First-principles data

Crystal, Space group, System, Functional, Remark, Result
Ta₂MoCo, Fm3̄m, -, GGA-PBE, -, E_f -0.14 eV per atom
fergusonite YNbO4, C2/c, "Zr substituting for Nb, 1 in 4", GGA-PBEsol, "doubtful: the moment doesn't fit the electron count, so bands are partly filled on this k-mesh", net magnetic moment of the simulation cell (spin only) 0.889 μ_B; largest local spin magnetic moment μ_spin 0.156 μ_B
GaAl₂, I4/mmm, -, revPBE, -, calculated bandgap energy 0.00 eV
Ruddlesden-Popper rubidium tetrachlorocadmate, -, -, GGA-PBE, -, "calculated direct gap Eg,dir 3.719 eV"